Relaxed structures from a DFT study of interstitial H near the interface of pseudomorphic Al0.5Ga0.5N on GaN(0001)

They can include metastable forms and reference structures, such as a clean host or a free molecule. Learned potentials proposed many of the starting structures, and made any amorphous part.

A periodic cell (Al40Ga120HN160, charge +1), relaxed in r2SCAN:
321
Lattice="12.7344 0 0 0 11.0283 0 0 0 25.6158" pbc="T T T"
N 0.001 1.847 0.727
N 3.183 1.845 0.681
N 6.37 1.845 0.724
N 9.549 1.843 0.679
N 1.59 4.602 0.684
N 4.777 4.603 0.729
N 7.958 4.601 0.678
N 11.145 4.603 0.729
N -0.001 7.357 0.683
N 3.185 7.359 0.729
N 6.365 7.358 0.681
N 9.553 7.36 0.726
N 1.594 10.116 0.729
N 4.773 10.115 0.681
N 7.961 10.118 0.724
N 11.142 10.115 0.681
Ga 1.597 0.929 1.339
Ga 4.772 0.923 1.329
Ga 7.965 0.929 1.343
Ga 11.136 0.923 1.329
Ga 0.006 3.686 1.345
Ga 3.178 3.68 1.333
Ga 6.374 3.685 1.341
Ga 9.544 3.679 1.329
Ga 1.587 6.437 1.335
Ga 4.781 6.444 1.345
Ga 7.954 6.436 1.328
Ga 11.148 6.444 1.345
Ga 3.19 9.199 1.345
Ga 6.363 9.195 1.329
Ga 9.555 9.201 1.341
Ga 12.728 9.193 1.333
N 1.594 0.927 3.295
N 4.776 0.925 3.289
N 7.961 0.927 3.299
N 11.139 0.925 3.289
N 0.004 3.684 3.304
N 3.18 3.682 3.297
N 6.371 3.683 3.297
N 9.547 3.68 3.289
N 1.59 6.439 3.301
N 4.776 6.443 3.304
N 7.957 6.437 3.289
N 11.146 6.443 3.304
N 3.187 9.196 3.304
N 6.368 9.197 3.289
N 9.551 9.199 3.296
N 12.731 9.194 3.297
Ga 3.186 1.841 3.919
Ga 6.368 1.844 3.921
Ga 9.55 1.845 3.925
Ga 12.733 1.84 3.916
Ga 1.593 4.603 3.93
Ga 4.779 4.599 3.914
Ga 7.96 4.602 3.924
Ga 11.138 4.599 3.914
Ga 0.002 7.359 3.93
Ga 3.183 7.358 3.926
Ga 6.372 7.362 3.92
Ga 9.546 7.361 3.916
Ga 1.591 10.118 3.913
Ga 4.782 10.118 3.92
Ga 7.958 10.117 3.922
Ga 11.139 10.118 3.92
N 3.186 1.838 5.878
N 6.369 1.845 5.882
N 9.549 1.845 5.885
N 12.732 1.838 5.877
N 1.592 4.604 5.905
N 4.782 4.598 5.874
N 7.96 4.603 5.884
N 11.135 4.598 5.874
N 0.002 7.358 5.905
N 3.182 7.357 5.903
N 6.373 7.363 5.878
N 9.545 7.362 5.876
N 1.592 10.122 5.874
N 4.783 10.119 5.878
N 7.959 10.117 5.884
N 11.136 10.119 5.879
Ga 1.591 0.929 6.51
Ga 4.781 0.926 6.511
Ga 7.959 0.924 6.514
Ga 11.138 0.926 6.511
Ga 3.199 3.672 6.491
Ga 6.372 3.68 6.512
Ga 9.546 3.68 6.513
Ga 12.719 3.672 6.491
Ga 1.592 6.44 6.521
Ga 4.792 6.433 6.491
Ga 7.96 6.439 6.511
Ga 11.125 6.433 6.491
Ga 3.187 9.215 6.49
Ga 6.37 9.198 6.512
Ga 9.548 9.197 6.512
Ga 12.732 9.215 6.491
N 3.208 3.663 8.45
N 12.728 9.228 8.45
N 1.591 0.93 8.474
N 4.783 0.927 8.471
N 7.959 0.924 8.476
N 11.135 0.927 8.471
N 6.37 3.682 8.475
N 9.548 3.682 8.473
N 12.71 3.663 8.452
N 4.803 6.428 8.451
N 7.959 6.437 8.471
N 11.114 6.428 8.452
N 3.189 9.229 8.451
N 6.369 9.195 8.473
N 9.549 9.195 8.476
N 1.592 6.44 8.563
Ga 1.593 4.506 9.015
Ga 3.266 7.407 9.016
Ga 12.652 7.407 9.016
Ga 3.194 1.831 9.106
Ga 6.371 1.845 9.11
Ga 9.547 1.847 9.108
Ga 12.724 1.83 9.109
Ga 4.784 4.596 9.104
Ga 7.96 4.601 9.107
Ga 11.132 4.596 9.104
Ga 6.383 7.361 9.107
Ga 9.535 7.36 9.11
Ga 1.591 10.123 9.103
Ga 4.79 10.128 9.107
Ga 7.958 10.117 9.11
Ga 11.13 10.128 9.107
N 1.594 4.558 11.006
Ga 1.591 6.439 10.968
N 3.22 7.38 11.009
N 12.699 7.382 11.006
N 3.186 1.847 11.064
N 6.364 1.844 11.07
N 9.553 1.846 11.064
N 12.732 1.844 11.069
N 4.769 4.602 11.065
N 7.961 4.603 11.064
N 11.143 4.602 11.066
N 6.368 7.359 11.064
N 9.55 7.356 11.07
N 1.589 10.112 11.065
N 4.776 10.116 11.064
N 7.957 10.114 11.07
N 11.146 10.116 11.064
Ga 1.593 0.928 11.7
Ga 4.776 0.925 11.711
Ga 7.96 0.926 11.701
Ga 11.138 0.925 11.711
Ga 3.191 3.679 11.712
Ga 6.371 3.682 11.7
Ga 9.546 3.68 11.711
Ga 12.726 3.681 11.702
Ga 4.784 6.434 11.7
Ga 7.957 6.437 11.711
Ga 11.137 6.434 11.703
Ga 0 9.205 11.712
Ga 3.183 9.207 11.7
Ga 6.367 9.196 11.711
Ga 9.55 9.198 11.701
H 1.605 6.448 12.894
N 1.623 0.94 13.652
N 4.745 0.908 13.675
N 7.99 0.946 13.652
N 11.111 0.909 13.676
N 0.037 3.703 13.653
N 3.148 3.666 13.676
N 6.396 3.704 13.652
N 9.523 3.668 13.676
N 7.928 6.421 13.676
N 4.803 6.46 13.651
N 11.18 6.461 13.653
N 3.215 9.211 13.651
N 6.335 9.178 13.677
N 9.582 9.215 13.653
N 12.703 9.174 13.676
N 1.564 6.424 13.904
Ga -0.001 1.839 14.278
Al 3.186 1.838 14.264
Ga 6.37 1.847 14.276
Al 9.55 1.846 14.263
Al 1.593 4.545 14.323
Ga 4.778 4.602 14.282
Al 7.959 4.601 14.264
Ga 11.144 4.603 14.283
Ga 3.241 7.392 14.338
Al 6.373 7.36 14.264
Ga 9.546 7.361 14.277
Al 12.686 7.388 14.324
Ga 1.593 10.116 14.283
Al 4.78 10.12 14.264
Ga 7.96 10.119 14.276
Al 11.137 10.12 14.264
N 3.151 1.826 16.157
N 9.517 1.826 16.155
N 0.029 1.862 16.233
N 6.396 1.862 16.231
N 1.558 4.571 16.194
N 4.803 4.62 16.235
N 7.926 4.582 16.156
N 11.174 4.62 16.236
N 6.333 7.338 16.156
N 12.692 7.345 16.195
N 9.58 7.375 16.232
N 1.622 10.132 16.236
N 4.741 10.096 16.156
N 7.988 10.132 16.231
N 11.11 10.097 16.157
N 3.222 7.381 16.269
Al 1.596 0.93 16.806
Ga 4.769 0.921 16.809
Al 7.963 0.928 16.801
Ga 11.131 0.921 16.809
Ga 3.183 3.671 16.826
Al 6.373 3.685 16.803
Ga 9.54 3.677 16.809
Al 12.732 3.679 16.821
Ga 1.583 6.435 16.831
Al 4.788 6.44 16.821
Ga 7.95 6.434 16.809
Al 11.138 6.439 16.821
Al 3.19 9.208 16.822
Ga 6.359 9.192 16.808
Al 9.554 9.199 16.803
Ga 12.723 9.203 16.826
N 1.626 0.947 18.696
N 7.993 0.946 18.692
N 0.031 3.701 18.706
N 6.402 3.703 18.694
N 4.813 6.458 18.706
N 11.174 6.458 18.706
N 3.218 9.221 18.706
N 9.586 9.217 18.694
N 4.743 0.907 18.764
N 11.11 0.907 18.764
N 3.154 3.662 18.775
N 9.517 3.664 18.764
N 1.56 6.421 18.777
N 7.926 6.421 18.764
N 6.334 9.178 18.764
N 12.702 9.181 18.775
Ga 0.006 1.846 19.344
Al 3.18 1.84 19.342
Ga 6.375 1.849 19.338
Al 9.545 1.842 19.336
Al 1.587 4.596 19.345
Ga 4.786 4.604 19.347
Al 7.954 4.599 19.337
Ga 11.146 4.604 19.347
Ga 3.193 7.364 19.346
Al 6.364 7.357 19.341
Ga 9.555 7.364 19.343
Al 12.727 7.357 19.344
Ga 1.599 10.124 19.348
Al 4.773 10.115 19.341
Ga 7.966 10.121 19.337
Al 11.135 10.114 19.341
N 3.148 1.823 21.231
N 9.515 1.824 21.226
N 1.556 4.58 21.232
N 7.923 4.581 21.227
N 6.332 7.339 21.23
N 12.698 7.338 21.232
N 4.741 10.096 21.23
N 11.106 10.096 21.23
N 0.031 1.861 21.301
N 6.398 1.863 21.296
N 4.807 4.619 21.302
N 11.173 4.619 21.302
N 3.215 7.377 21.302
N 9.581 7.377 21.299
N 1.623 10.135 21.303
N 7.99 10.134 21.296
Al 1.596 0.928 21.873
Ga 4.767 0.921 21.869
Al 7.963 0.928 21.866
Ga 11.132 0.92 21.869
Al 0.004 3.685 21.871
Ga 3.175 3.677 21.87
Al 6.372 3.685 21.869
Ga 9.541 3.677 21.868
Ga 1.583 6.435 21.871
Al 4.781 6.443 21.871
Ga 7.95 6.434 21.869
Al 11.146 6.442 21.871
Al 3.189 9.2 21.871
Ga 6.359 9.192 21.868
Al 9.554 9.2 21.869
Ga 12.724 9.192 21.87
N 1.628 0.947 23.765
N 4.742 0.906 23.825
N 7.995 0.947 23.759
N 11.108 0.906 23.825
N 0.036 3.704 23.764
N 3.149 3.663 23.827
N 6.403 3.704 23.762
N 9.517 3.663 23.825
N 1.558 6.42 23.828
N 7.925 6.42 23.825
N 4.811 6.461 23.764
N 11.179 6.461 23.764
N 3.22 9.217 23.764
N 6.333 9.177 23.825
N 9.587 9.218 23.762
N 12.7 9.177 23.827
Ga 0.004 1.848 24.39
Al 3.182 1.844 24.399
Ga 6.373 1.847 24.388
Al 9.547 1.843 24.397
Al 1.589 4.601 24.4
Ga 4.781 4.605 24.391
Al 7.956 4.6 24.397
Ga 11.147 4.605 24.391
Ga 3.189 7.362 24.392
Al 6.365 7.357 24.398
Ga 9.556 7.362 24.39
Al 12.732 7.357 24.4
Ga 1.597 10.118 24.391
Al 4.773 10.114 24.398
Ga 7.964 10.12 24.388
Al 11.14 10.114 24.398

A periodic cell (Al40Ga120HN160, net moment 1 μB), relaxed in r2SCAN:
321
Lattice="12.7344 0 0 0 11.0283 0 0 0 25.6158" pbc="T T T"
N 0.002 1.84 0.722
N 3.182 1.838 0.676
N 6.37 1.84 0.723
N 9.549 1.839 0.677
N 1.591 4.595 0.677
N 4.778 4.597 0.722
N 7.958 4.595 0.678
N 11.144 4.597 0.722
N 3.186 7.354 0.722
N 6.366 7.352 0.677
N 9.553 7.354 0.722
N 12.733 7.352 0.677
N 1.594 10.111 0.722
N 4.775 10.11 0.677
N 7.961 10.112 0.722
N 11.141 10.11 0.677
Ga 1.597 0.924 1.344
Ga 4.771 0.918 1.332
Ga 7.965 0.923 1.346
Ga 11.137 0.918 1.332
Ga 0.005 3.68 1.345
Ga 3.179 3.674 1.332
Ga 6.373 3.68 1.346
Ga 9.546 3.674 1.334
Ga 1.587 6.431 1.332
Ga 4.782 6.437 1.345
Ga 7.954 6.431 1.334
Ga 11.148 6.437 1.345
Ga 3.19 9.194 1.344
Ga 6.363 9.188 1.332
Ga 9.556 9.194 1.345
Ga 12.729 9.188 1.332
N 1.594 0.922 3.298
N 4.774 0.92 3.291
N 7.961 0.921 3.3
N 11.14 0.92 3.291
N 0.001 3.677 3.298
N 3.183 3.675 3.291
N 6.369 3.679 3.3
N 9.549 3.676 3.293
N 1.59 6.432 3.29
N 4.778 6.435 3.298
N 7.957 6.433 3.293
N 11.143 6.435 3.299
N 3.187 9.193 3.297
N 6.367 9.189 3.291
N 9.552 9.191 3.298
N 12.732 9.191 3.29
Ga -0.001 1.838 3.928
Ga 3.185 1.839 3.931
Ga 6.367 1.839 3.928
Ga 9.552 1.84 3.932
Ga 1.593 4.594 3.927
Ga 4.775 4.596 3.928
Ga 7.96 4.597 3.932
Ga 11.142 4.596 3.928
Ga 0 7.353 3.927
Ga 3.184 7.352 3.924
Ga 6.368 7.354 3.932
Ga 9.55 7.353 3.928
Ga 1.591 10.111 3.924
Ga 4.779 10.112 3.927
Ga 7.958 10.11 3.928
Ga 11.142 10.112 3.927
N 0 1.837 5.886
N 3.184 1.837 5.888
N 6.367 1.84 5.886
N 9.551 1.84 5.888
N 1.592 4.59 5.882
N 4.775 4.596 5.887
N 7.959 4.597 5.889
N 11.143 4.596 5.887
N 0 7.352 5.882
N 3.184 7.352 5.88
N 6.367 7.353 5.889
N 9.551 7.353 5.887
N 1.591 10.11 5.88
N 4.781 10.113 5.881
N 7.959 10.111 5.886
N 11.138 10.113 5.881
Ga 1.591 0.917 6.522
Ga 4.777 0.92 6.521
Ga 7.959 0.92 6.521
Ga 11.142 0.92 6.521
Ga -0.001 3.675 6.521
Ga 3.184 3.675 6.521
Ga 6.367 3.678 6.522
Ga 9.551 3.678 6.522
Ga 1.592 6.429 6.508
Ga 4.773 6.434 6.522
Ga 7.959 6.435 6.523
Ga 11.143 6.434 6.522
Ga 3.187 9.193 6.507
Ga 6.368 9.192 6.521
Ga 9.55 9.191 6.521
Ga 12.731 9.193 6.507
N 1.591 0.915 8.482
N 4.779 0.923 8.478
N 7.958 0.921 8.481
N 11.139 0.923 8.478
N 3.186 3.671 8.478
N 6.367 3.679 8.481
N 9.55 3.679 8.479
N 12.731 3.671 8.48
N 1.591 6.408 8.455
N 4.772 6.435 8.482
N 7.959 6.435 8.479
N 11.144 6.435 8.482
N 3.205 9.203 8.457
N 6.371 9.191 8.478
N 9.546 9.191 8.48
N 12.712 9.203 8.455
Ga 3.185 1.835 9.113
Ga 6.367 1.841 9.115
Ga 9.55 1.842 9.112
Ga 12.732 1.834 9.115
Ga 1.593 4.586 9.109
Ga 4.773 4.596 9.115
Ga 7.96 4.598 9.113
Ga 11.142 4.596 9.115
Ga 0.009 7.357 9.108
Ga 3.174 7.357 9.11
Ga 6.367 7.354 9.112
Ga 9.55 7.353 9.115
Ga 1.591 10.098 9.111
Ga 4.784 10.115 9.109
Ga 7.958 10.11 9.115
Ga 11.135 10.115 9.109
H 1.591 8.271 9.954
N 3.188 1.843 11.07
N 6.365 1.836 11.074
N 9.552 1.838 11.069
N 12.729 1.841 11.075
N 1.594 4.596 11.068
N 4.776 4.592 11.075
N 7.961 4.596 11.07
N 11.136 4.592 11.075
N 3.198 7.342 11.094
N 12.719 7.344 11.088
N 6.372 7.354 11.069
N 9.545 7.352 11.075
N 1.589 10.129 11.094
N 4.778 10.111 11.068
N 7.956 10.108 11.075
N 11.143 10.112 11.068
Ga 1.593 0.938 11.71
Ga 4.773 0.919 11.713
Ga 7.96 0.919 11.702
Ga 11.14 0.919 11.713
Ga -0.001 3.68 11.703
Ga 3.183 3.678 11.713
Ga 6.37 3.675 11.703
Ga 9.546 3.672 11.713
Ga 1.59 6.427 11.721
Ga 4.791 6.427 11.71
Ga 7.957 6.432 11.713
Ga 11.129 6.427 11.71
Ga 3.189 9.195 11.711
Ga 6.365 9.189 11.713
Ga 9.551 9.191 11.702
Ga 12.727 9.193 11.721
N 1.623 0.943 13.663
N 4.744 0.902 13.68
N 7.99 0.938 13.656
N 11.111 0.902 13.68
N 0.031 3.696 13.657
N 3.153 3.66 13.681
N 6.399 3.694 13.657
N 9.519 3.658 13.68
N 1.561 6.415 13.685
N 7.928 6.416 13.681
N 4.811 6.45 13.663
N 11.17 6.45 13.663
N 3.216 9.21 13.662
N 6.336 9.173 13.68
N 9.582 9.209 13.657
N 12.702 9.174 13.685
Ga -0.001 1.841 14.276
Al 3.185 1.841 14.264
Ga 6.369 1.839 14.274
Al 9.55 1.838 14.262
Al 1.592 4.595 14.264
Ga 4.778 4.595 14.277
Al 7.959 4.596 14.262
Ga 11.143 4.595 14.277
Ga 3.187 7.353 14.275
Al 6.369 7.354 14.265
Ga 9.55 7.354 14.277
Al 12.733 7.352 14.263
Ga 1.593 10.113 14.275
Al 4.777 10.111 14.264
Ga 7.96 10.111 14.274
Al 11.142 10.111 14.264
N 3.152 1.82 16.159
N 9.518 1.82 16.157
N 0.029 1.857 16.234
N 6.397 1.856 16.233
N 1.559 4.576 16.159
N 4.806 4.613 16.235
N 7.926 4.577 16.157
N 11.172 4.613 16.235
N 6.335 7.335 16.159
N 12.701 7.334 16.158
N 3.214 7.37 16.233
N 9.58 7.371 16.235
N 1.622 10.128 16.233
N 4.743 10.091 16.159
N 7.989 10.127 16.233
N 11.109 10.091 16.159
Al 1.596 0.923 16.798
Ga 4.768 0.916 16.803
Al 7.963 0.922 16.798
Ga 11.134 0.916 16.803
Al 0.004 3.68 16.8
Ga 3.176 3.672 16.804
Al 6.372 3.679 16.799
Ga 9.543 3.672 16.803
Ga 1.584 6.429 16.803
Al 4.78 6.437 16.798
Ga 7.951 6.429 16.804
Al 11.147 6.437 16.799
Al 3.188 9.194 16.798
Ga 6.36 9.187 16.804
Al 9.555 9.194 16.799
Ga 12.726 9.187 16.803
N 1.627 0.941 18.692
N 7.994 0.94 18.692
N 0.035 3.697 18.693
N 6.403 3.697 18.692
N 4.811 6.455 18.692
N 11.178 6.455 18.692
N 3.219 9.212 18.692
N 9.586 9.212 18.692
N 4.744 0.902 18.762
N 11.111 0.902 18.762
N 3.152 3.659 18.762
N 9.519 3.658 18.762
N 1.56 6.416 18.762
N 7.927 6.415 18.762
N 6.335 9.173 18.762
N 12.702 9.173 18.762
Ga 0.008 1.843 19.332
Al 3.179 1.836 19.331
Ga 6.375 1.843 19.332
Al 9.546 1.836 19.331
Al 1.588 4.594 19.331
Ga 4.783 4.601 19.332
Al 7.955 4.593 19.331
Ga 11.15 4.601 19.332
Ga 3.191 7.358 19.332
Al 6.363 7.351 19.331
Ga 9.559 7.358 19.332
Al 12.73 7.351 19.331
Ga 1.6 10.115 19.332
Al 4.771 10.108 19.331
Ga 7.967 10.115 19.332
Al 11.138 10.108 19.331
N 3.148 1.818 21.223
N 9.515 1.819 21.223
N 1.557 4.576 21.223
N 7.924 4.575 21.223
N 6.332 7.333 21.223
N 12.699 7.333 21.222
N 4.74 10.09 21.223
N 11.107 10.09 21.223
N 0.032 1.857 21.293
N 6.399 1.857 21.293
N 4.807 4.614 21.293
N 11.174 4.614 21.293
N 3.215 7.371 21.293
N 9.582 7.371 21.293
N 1.623 10.128 21.292
N 7.991 10.129 21.293
Al 1.597 0.923 21.863
Ga 4.767 0.915 21.862
Al 7.964 0.923 21.863
Ga 11.134 0.915 21.862
Al 0.005 3.68 21.863
Ga 3.175 3.672 21.861
Al 6.372 3.68 21.863
Ga 9.542 3.672 21.862
Ga 1.583 6.429 21.862
Al 4.78 6.437 21.863
Ga 7.95 6.429 21.862
Al 11.147 6.437 21.863
Al 3.188 9.194 21.863
Ga 6.359 9.186 21.862
Al 9.556 9.194 21.863
Ga 12.726 9.186 21.861
N 1.628 0.941 23.756
N 4.742 0.9 23.82
N 7.995 0.941 23.757
N 11.108 0.9 23.82
N 0.036 3.698 23.757
N 3.15 3.657 23.82
N 6.404 3.698 23.757
N 9.517 3.657 23.82
N 1.558 6.414 23.82
N 7.925 6.414 23.82
N 4.812 6.455 23.757
N 11.179 6.455 23.757
N 3.22 9.212 23.757
N 6.333 9.171 23.82
N 9.587 9.212 23.757
N 12.7 9.171 23.82
Ga 0.005 1.842 24.387
Al 3.181 1.837 24.395
Ga 6.373 1.842 24.387
Al 9.548 1.838 24.395
Al 1.589 4.594 24.395
Ga 4.781 4.599 24.387
Al 7.957 4.595 24.395
Ga 11.148 4.599 24.387
Ga 3.189 7.356 24.387
Al 6.365 7.352 24.395
Ga 9.556 7.356 24.387
Al 12.732 7.352 24.395
Ga 1.597 10.113 24.387
Al 4.773 10.109 24.395
Ga 7.964 10.114 24.387
Al 11.14 10.109 24.395

A periodic cell (Al40Ga120HN160, charge +1), relaxed in r2SCAN:
321
Lattice="12.7344 0 0 0 11.0283 0 0 0 25.6158" pbc="T T T"
N 0.003 1.84 0.723
N 3.183 1.838 0.678
N 6.369 1.84 0.724
N 9.549 1.838 0.677
N 1.591 4.595 0.679
N 4.778 4.597 0.723
N 7.957 4.595 0.677
N 11.145 4.597 0.725
N -0.001 7.352 0.68
N 3.186 7.354 0.725
N 6.365 7.353 0.678
N 9.553 7.354 0.724
N 1.594 10.111 0.725
N 4.774 10.109 0.678
N 7.96 10.112 0.723
N 11.142 10.109 0.679
Ga 1.598 0.923 1.342
Ga 4.771 0.917 1.33
Ga 7.964 0.923 1.342
Ga 11.137 0.918 1.328
Ga 0.006 3.679 1.34
Ga 3.18 3.674 1.329
Ga 6.373 3.68 1.342
Ga 9.545 3.673 1.328
Ga 1.587 6.431 1.33
Ga 4.781 6.437 1.342
Ga 7.953 6.431 1.328
Ga 11.148 6.437 1.342
Ga 3.19 9.194 1.342
Ga 6.362 9.188 1.33
Ga 9.555 9.195 1.34
Ga 12.729 9.188 1.33
N 1.593 0.92 3.299
N 4.773 0.918 3.292
N 7.959 0.92 3.299
N 11.139 0.919 3.29
N 0.002 3.676 3.297
N 3.182 3.674 3.291
N 6.367 3.677 3.299
N 9.546 3.674 3.29
N 1.589 6.432 3.294
N 4.776 6.434 3.299
N 7.953 6.431 3.29
N 11.142 6.434 3.301
N 3.185 9.191 3.299
N 6.363 9.189 3.292
N 9.55 9.193 3.297
N 12.731 9.189 3.294
Ga 3.185 1.838 3.925
Ga 6.365 1.838 3.922
Ga 9.549 1.838 3.923
Ga 12.733 1.836 3.92
Ga 1.593 4.592 3.92
Ga 4.774 4.594 3.921
Ga 7.957 4.595 3.923
Ga 11.14 4.59 3.913
Ga -0.001 7.352 3.922
Ga 3.184 7.353 3.919
Ga 6.365 7.353 3.924
Ga 9.544 7.354 3.913
Ga 1.592 10.11 3.918
Ga 4.775 10.11 3.926
Ga 7.955 10.11 3.92
Ga 11.139 10.112 3.92
N 3.183 1.836 5.887
N 6.364 1.837 5.884
N 9.547 1.836 5.885
N 12.732 1.835 5.883
N 1.592 4.589 5.882
N 4.773 4.594 5.884
N 7.956 4.595 5.885
N 11.139 4.585 5.877
N 12.729 7.35 5.893
N 3.183 7.352 5.883
N 6.363 7.353 5.885
N 9.54 7.355 5.877
N 1.591 10.11 5.883
N 4.772 10.108 5.888
N 7.954 10.109 5.883
N 11.136 10.112 5.882
Ga 1.591 0.92 6.511
Ga 4.775 0.918 6.514
Ga 7.954 0.918 6.512
Ga 11.139 0.921 6.51
Ga 3.185 3.673 6.512
Ga 6.364 3.674 6.513
Ga 9.545 3.672 6.508
Ga 12.733 3.672 6.507
Ga 1.599 6.425 6.493
Ga 4.774 6.431 6.511
Ga 7.951 6.432 6.509
Ga 11.122 6.422 6.476
Ga 3.181 9.189 6.513
Ga 6.363 9.19 6.513
Ga 9.544 9.193 6.507
Ga 12.73 9.201 6.492
N 1.588 0.917 8.477
N 4.774 0.916 8.474
N 7.955 0.919 8.475
N 11.14 0.919 8.473
N -0.001 3.674 8.474
N 3.183 3.674 8.474
N 6.366 3.675 8.476
N 9.546 3.673 8.471
N 1.586 6.426 8.466
N 4.77 6.43 8.477
N 7.951 6.433 8.471
N 11.104 6.413 8.451
N 3.175 9.186 8.482
N 6.362 9.19 8.474
N 9.546 9.192 8.473
N 12.724 9.189 8.465
Ga 12.689 7.326 8.939
Ga 3.186 1.835 9.102
Ga 6.364 1.837 9.107
Ga 9.546 1.837 9.1
Ga 12.731 1.835 9.105
Ga 1.594 4.586 9.099
Ga 4.775 4.591 9.107
Ga 7.957 4.595 9.101
Ga 11.137 4.578 9.091
Ga 3.185 7.345 9.1
Ga 6.363 7.355 9.101
Ga 9.531 7.358 9.091
Ga 1.586 10.113 9.1
Ga 4.773 10.109 9.105
Ga 7.95 10.112 9.105
Ga 11.134 10.114 9.098
H 0.953 7.909 10.659
N 0.123 7.421 11.024
N 3.192 1.829 11.06
N 6.366 1.84 11.068
N 12.732 1.835 11.068
N 9.552 1.856 11.059
N 1.607 4.567 11.062
N 4.779 4.595 11.069
N 7.97 4.606 11.059
N 11.165 4.611 11.058
N 3.174 7.343 11.075
N 6.379 7.36 11.06
N 9.573 7.366 11.057
N 1.576 10.1 11.075
N 4.773 10.106 11.064
N 7.953 10.114 11.067
N 11.123 10.134 11.061
Ga 1.601 0.928 11.699
Ga 4.781 0.914 11.71
Ga 7.96 0.928 11.699
Ga 11.129 0.945 11.713
Ga 0.011 3.665 11.705
Ga 3.205 3.653 11.713
Ga 6.377 3.679 11.698
Ga 9.549 3.683 11.707
Ga 4.795 6.434 11.698
Ga 7.959 6.437 11.706
Ga 11.093 6.407 11.707
Ga 3.189 9.193 11.712
Ga 6.365 9.194 11.71
Ga 9.54 9.208 11.704
Ga 1.68 6.33 11.786
Ga 12.685 9.317 11.788
N 7.998 0.945 13.649
N 6.409 3.701 13.649
N 4.817 6.456 13.649
N 11.202 6.469 13.623
N 1.629 0.941 13.651
N 4.751 0.903 13.675
N 11.115 0.908 13.676
N 0.042 3.697 13.652
N 3.161 3.659 13.676
N 9.533 3.671 13.669
N 1.575 6.408 13.703
N 7.943 6.424 13.669
N 3.218 9.211 13.658
N 6.341 9.177 13.674
N 9.588 9.217 13.651
N 12.702 9.188 13.704
Ga 0.007 1.84 14.28
Al 3.193 1.839 14.265
Ga 6.374 1.845 14.274
Al 9.555 1.848 14.263
Al 1.603 4.58 14.284
Ga 4.787 4.598 14.276
Al 7.967 4.602 14.26
Ga 11.158 4.598 14.275
Al 0.016 7.361 14.273
Ga 3.208 7.361 14.291
Al 6.378 7.358 14.261
Ga 9.559 7.367 14.275
Ga 1.61 10.123 14.293
Al 4.784 10.114 14.265
Ga 7.961 10.119 14.276
Al 11.133 10.126 14.285
N 3.156 1.821 16.155
N 9.523 1.827 16.153
N 0.035 1.86 16.231
N 6.402 1.86 16.228
N 1.566 4.576 16.166
N 4.812 4.616 16.229
N 7.933 4.582 16.15
N 11.181 4.622 16.224
N 6.342 7.337 16.152
N 12.709 7.338 16.155
N 3.221 7.373 16.237
N 9.592 7.373 16.223
N 1.627 10.131 16.238
N 4.748 10.093 16.155
N 7.994 10.131 16.229
N 11.112 10.098 16.166
Al 1.602 0.928 16.807
Ga 4.774 0.918 16.807
Al 7.969 0.927 16.8
Ga 11.137 0.924 16.812
Al 0.009 3.682 16.806
Ga 3.186 3.672 16.811
Al 6.379 3.683 16.799
Ga 9.548 3.678 16.805
Ga 1.592 6.431 16.812
Al 4.79 6.438 16.804
Ga 7.958 6.432 16.804
Al 11.155 6.441 16.805
Al 3.196 9.198 16.808
Ga 6.365 9.189 16.806
Al 9.558 9.198 16.805
Ga 12.731 9.192 16.812
N 1.631 0.944 18.694
N 7.999 0.943 18.69
N 0.038 3.7 18.693
N 6.408 3.7 18.689
N 4.816 6.457 18.692
N 11.183 6.457 18.692
N 3.223 9.214 18.695
N 9.589 9.213 18.692
N 4.748 0.904 18.761
N 11.115 0.905 18.763
N 3.158 3.661 18.763
N 9.524 3.663 18.758
N 1.565 6.418 18.763
N 7.933 6.419 18.758
N 6.34 9.175 18.76
N 12.707 9.175 18.763
Ga 0.012 1.846 19.339
Al 3.185 1.838 19.336
Ga 6.38 1.847 19.335
Al 9.55 1.84 19.334
Al 1.592 4.595 19.336
Ga 4.79 4.603 19.337
Al 7.959 4.596 19.333
Ga 11.154 4.603 19.338
Al 0 7.353 19.337
Ga 3.198 7.36 19.338
Al 6.368 7.353 19.334
Ga 9.563 7.36 19.338
Ga 1.604 10.118 19.339
Al 4.776 10.11 19.335
Ga 7.97 10.118 19.336
Al 11.141 10.11 19.335
N 3.152 1.82 21.225
N 9.518 1.821 21.223
N 1.56 4.577 21.224
N 7.927 4.578 21.222
N 6.336 7.334 21.223
N 12.702 7.334 21.225
N 4.744 10.091 21.224
N 11.11 10.091 21.224
N 0.035 1.859 21.295
N 6.402 1.859 21.292
N 4.811 4.616 21.294
N 11.177 4.616 21.294
N 3.219 7.373 21.294
N 9.586 7.373 21.294
N 1.626 10.13 21.295
N 7.994 10.13 21.293
Al 1.6 0.924 21.866
Ga 4.77 0.917 21.864
Al 7.966 0.925 21.865
Ga 11.136 0.917 21.865
Al 0.008 3.682 21.866
Ga 3.178 3.674 21.865
Al 6.375 3.681 21.865
Ga 9.545 3.674 21.865
Ga 1.586 6.43 21.866
Al 4.784 6.438 21.865
Ga 7.953 6.43 21.864
Al 11.15 6.439 21.867
Al 3.192 9.196 21.866
Ga 6.362 9.188 21.864
Al 9.558 9.196 21.866
Ga 12.728 9.188 21.866
N 1.63 0.942 23.759
N 4.744 0.901 23.821
N 7.997 0.942 23.758
N 11.11 0.901 23.821
N 0.038 3.699 23.759
N 3.152 3.658 23.822
N 6.405 3.699 23.758
N 9.518 3.658 23.821
N 1.56 6.415 23.822
N 7.927 6.415 23.821
N 4.813 6.456 23.758
N 11.181 6.456 23.76
N 3.222 9.213 23.759
N 6.335 9.172 23.821
N 9.589 9.213 23.759
N 12.702 9.172 23.822
Ga 0.007 1.843 24.387
Al 3.183 1.838 24.395
Ga 6.374 1.843 24.387
Al 9.55 1.838 24.395
Al 1.591 4.595 24.396
Ga 4.783 4.6 24.387
Al 7.958 4.595 24.395
Ga 11.149 4.6 24.388
Al -0.001 7.352 24.396
Ga 3.191 7.357 24.388
Al 6.366 7.353 24.395
Ga 9.557 7.357 24.387
Ga 1.599 10.114 24.388
Al 4.775 10.11 24.395
Ga 7.965 10.114 24.387
Al 11.142 10.11 24.395
